{"compound": "single Re atom on suspended single-layer 1T-TiS₂ with one V_S in the top face", "system": "at its deepest site", "method": "r2SCAN+rVV10", "height relative to the layer mid-plane (negative below) [Å]": 1.00, "Bader charge of Re [e]": 0.53, "Hirshfeld moment on Re [μB]": 0.01, "total magnetization [μB]": 1, "shortest Re–S distance d_min [Å]": 2.25, "shortest Re–Ti distance d_min [Å]": 2.39}
{"compound": "one Sr atom on suspended single-layer 1H-MoSe₂ with one O substituting for Se on the upper side", "system": "where it lands from above", "method": "r2SCAN+rVV10", "remark": "this method missed its lab check", "height relative to the layer mid-plane (negative below) [Å]": 3.15}
{"compound": "one Zr atom on free-standing monolayer 1T-HfS2 with one S vacancy in the upper face", "system": "where it lands from below", "method": "r2SCAN+rVV10", "remark": "this method missed its lab check", "height relative to the layer mid-plane (negative below) [Å]": -2.24}
{"compound": "one Zr atom on suspended single-layer 1H-WS₂ with one O substituting for S on the upper side", "system": "where it lands from above", "method": "r2SCAN+rVV10", "remark": "this method missed its lab check", "height relative to the layer mid-plane (negative below) [Å]": 2.36}
{"compound": "single Ru atom on suspended single-layer 1T-SnS₂ with one V_S in the top face", "system": "at its deepest site", "method": "r2SCAN+rVV10", "remark": "a lower state that displaces an atom of the sheet isn't counted", "height relative to the layer mid-plane (negative below) [Å]": -0.93, "Bader charge of Ru [e]": 0.21, "Hirshfeld moment on Ru [μB]": 0.94, "total magnetization [μB]": 2}
{"compound": "one Re atom on free-standing monolayer 1H-WS2 with two neighbouring S vacancies in the upper face", "system": "where it lands from above", "method": "r2SCAN+rVV10", "remark": "this method missed its lab check", "height relative to the layer mid-plane (negative below) [Å]": 1.85}
{"compound": "one Nb atom on suspended single-layer 1H-WSe₂ with one O substituting for Se on the upper side", "system": "where it lands from above", "method": "r2SCAN+rVV10", "remark": "this method missed its lab check", "height relative to the layer mid-plane (negative below) [Å]": 2.46}
{"compound": "single Sc atom on Te-deficient freestanding monolayer 1H-MoTe₂, one Te atom removed from the top surface", "system": "where it lands from above", "method": "r2SCAN+rVV10", "remark": "this method missed its lab check", "height relative to the layer mid-plane (negative below) [Å]": 1.99}
{"compound": "single O atom on free-standing 1L h-BN with a 21.8° 5–7 tilt grain boundary and B–B bonds", "system": "the relaxed defect's two sides differ, and one is called the upper, where it lands from above", "method": "r2SCAN+rVV10", "height above the mid-plane of the sheet [Å]": 1.24, "Bader charge on O [e]": -1.61, "μ_O (PAW sphere) [μB]": 0.00, "nearest-neighbour O(guest)–B(sheet) separation [Å]": 1.38, "max. atomic displacement (sheet) [Å]": 0.52, "total spin moment Ms [μB]": 0.00}
{"compound": "one Y atom on free-standing monolayer 1H-MoTe2 with O in place of one Te of the upper face", "system": "where it lands from below", "method": "r2SCAN+rVV10", "remark": "this method missed its lab check", "height relative to the layer mid-plane (negative below) [Å]": -3.78}
{"compound": "one Sc atom on free-standing monolayer 1H-WS2 with two neighbouring S vacancies in the upper face", "system": "at the transition state for passing through", "method": "r2SCAN+rVV10", "height relative to the layer mid-plane (negative below) [Å]": 0.46, "Bader charge of Sc [e]": 1.35, "Hirshfeld moment on Sc [μB]": 0.23, "total magnetization [μB]": 1, "shortest Sc–W distance d_min [Å]": 2.47, "shortest Sc–S distance d_min [Å]": 2.48}
{"compound": "one Ca atom on suspended single-layer 1H-MoSe₂ with one O substituting for Se on the upper side", "system": "where it lands from above", "method": "r2SCAN+rVV10", "remark": "this method missed its lab check", "height relative to the layer mid-plane (negative below) [Å]": 2.93}